Computed values

Calculations on AgCuGa2S2Te2 (space group C2, monoclinic) with DFT (PBEsol) yield a lowest optical phonon at the zone centre (negative if imaginary) of 30.70 cm⁻¹.
With PET-OMat-S (machine-learned potential), we obtain for CoCu4Sn (space group F-43m, cubic) (remark: not the ground state) a lowest optical phonon at the zone centre (negative if imaginary) of 27.46 cm⁻¹.
With r2SCAN meta-GGA, we obtain for BaMg3S4 (space group P63/mmc) (remark: without LO-TO splitting) a top optical phonon of 368 cm-1.
Calculations on AgSn2Te3 (space group Immm) (+3% uniaxial strain along [010], other dimensions held) with DFT-LDA yield a lowest optical phonon at the zone centre (negative if imaginary) of -33.70 cm⁻¹.